HSE06 on r²SCAN+rVV10 geometries predicts that a free-standing (100) slab of antipolar orthorhombic (Pbca) HfO$_{2}$ with 6 cation layers (indices for (a, b, c) = (10.0, 5.2, 5.0) Å, 1 HF(ads) per 26 Å² on each side) (remark: not checked against measurements) has a surface energy (mean of both faces, relative to the crystal and free HF at 0 K) of 0.55 J m-2, a relative energy (references: bulk monoclinic P21/c and free HF, 0 K) of 206.8 meV per cation, an E$_{rel}$ of the parent crystal (reference: bulk monoclinic P21/c) of 57.8 meV per cation and a total-energy change on adsorption per HF added to the pristine slab (negative if stabilizing) of -2.308 eV.
PBEsol on r²SCAN+rVV10 geometries gives an unsupported 8-cation-layer ZrO$_{2}$ (111) slab cleaved from the monoclinic P21/c phase (zero adsorbate coverage) (remark: not checked against measurements) a surface energy (mean of both faces) of 1.28 J m-2, an energy with respect to the bulk monoclinic (P21/c) phase of 247.2 meV per cation and an unsigned vacuum potential jump ΔV$_{vac}$ between opposite faces of 0.00 eV.
r²SCAN on r²SCAN+rVV10 geometries predicts that a vacuum-separated Hf$_{0.5}$Zr$_{0.5}$O$_{2}$ (110) slab containing 6 cation planes and constructed from the tetragonal structure (space group P42/nmc) (hkl for a 3.6 × 3.6 × 5.2 Å cell, Hf/Zr planes alternating, +1 O (peroxide) per face per 26 Å²) (remark: not checked against measurements; it may have no barrier to the lower form; only metastable) has a surface energy (mean of both faces, relative to the crystal and free O2 at 0 K) of 1.84 J m-2, a relative energy (references: bulk monoclinic P21/c and free O$_{2}$, 0 K) of 615.8 meV per cation, a ΔE per O added as peroxide (from bare film + O$_{2}$, ΔE < 0 favourable) of -0.133 eV and an unsigned vacuum potential jump ΔV$_{vac}$ between opposite faces of 0.08 eV.